tetragonal CsAuBr3 perovskite (I4/mmm), holes; HSE06 with spin–orbit coupling; Seebeck coefficient at 300 K (doping 1e+18 per cm³): 453 μV/K; Seebeck coefficient at 300 K (doping 1e+19 per cm³): 260 μV/K; Seebeck coefficient at 300 K (doping 1e+20 per cm³): 101 μV/K; Seebeck coefficient at 300 K (doping 1e+21 per cm³): 27 μV/K
CsTe2O6 (R-3m); r2SCAN; formation energy: -1.29 eV per atom
normal spinel dimagnesium titanate; r2SCAN; highest polar longitudinal frequency: 833 cm-1
ordered GaSe₀.₇₅S₀.₂₅ (P6₃mc), n-type conduction; HSE06 with spin–orbit coupling; Seebeck coefficient at 600 K (doping 1e+18 per cm³): -609 μV/K; Seebeck coefficient at 600 K (doping 1e+19 per cm³): -411 μV/K; Seebeck coefficient at 600 K (doping 1e+20 per cm³): -222 μV/K; Seebeck coefficient at 600 K (doping 1e+21 per cm³): -80 μV/K